r²SCAN predicts that ScTiN (space group P3m1) has a cell volume per atom of 14.1 Å³ per atom.